Q: What does SG4 give for YScZr<sub>6</sub>Cu<sub>4</sub> [Amm2, No. 38] (remark: doubtful: it includes the strain energy of another functional's geometry)?
A: The energy relative to the I4mm ordering is -0.120 meV per atom.